Within DFT (r2SCAN), Zn solute at the (11-21)[1-100] STGB in hcp Ru (solute in place of Ru, solute density per area 1.19 nm⁻²) is found to have a shortest Zn-Ru distance of 2.54 Å, a Bader charge of the Zn solute of 0.31 e and an expansion normal to the boundary, relative to the clean one of -0.01 Å.